Simulation summary

[PET-OMat-S (machine-learned potential)] pyrite-type PtP2 (Pa-3), As substituting for P, 1 in 32: ΔE_sub = 0.5 eV